First-principles data

PtNb$_7$ (No. 123) was studied in r2SCAN+SOC (remark: doubtful: the average over energy may be far from the value at the Fermi level itself, and can even change the other way), where its near-Fermi-level density of states (DOS, window half-width ≈ 0.2 eV) equals 0.708 states/eV per atom. Within HISS, ZnYP (No. 187) is found to have a near-Fermi-level density of states (DOS, window half-width ≈ 0.2 eV) of 0.088 states/eV per atom, a G$_{VRH}$ of 57.88 GPa, a Hill Young's modulus E$_H$ of 144.6 GPa, a stiffness matrix element C11 of 174.0 GPa, a stiffness matrix element C12 of 71.52 GPa and a stiffness matrix element C13 of 64.23 GPa. Within HSE06, Pb3Sn3SeS5 (Cm) (+0.75% biaxial strain in the (100) plane) is found to have a calculated band gap of 1.0 eV. Within HSE06+BSE, SrRbCO$_3$F (No. 187) (biaxially strained by -1% in the (10$\bar{1}$0) plane) is found to have a binding energy of the first direct exciton of 2.047 eV and a 589 nm refractive index with excitonic contributions included of 1.617.